Calculated properties

- HBr-adsorbed α-quartz SiO₂(0001) (7.0 molecules/nm², initially bare with Si–O–Si termination), periodic surface cell, 1.44 nm² in area: HSE06//r2SCAN+rVV10 (remark: a rebuilt layer, which a real surface needn't reach) CBM of the slab's upper half vs. vacuum -1.56 eV